HSE06 run on Ge₃SiC₄ (P6̄m2, #187), [112̄0] axis strained uniaxially by -1% finished: calculated Eg^dir = 2.310 eV